Simulation summary

Crystal & Case & Theory & Remark & Atomic spin population (Voronoi partitioning) [electrons] & Integrated s spin density inside the atomic PAW sphere [electrons] & p-orbital spin population in the atom's PAW sphere [electrons] & d-orbital spin population in the atom's PAW sphere [electrons] \\
\hline
Si & (Zn$_{Si}$ + Zn$_{Si}$) complex, charge -1, spin 1/2, about C2h symmetry, nucleus: Si with 3 Si at 2.33 to 2.36 Å and 1 Zn at 2.38 Å, with the most spin, mean of 4 alike & HSE06 & probably depends on the cell's size & 0.094 & 0.005 & 0.041 & 0.001 \\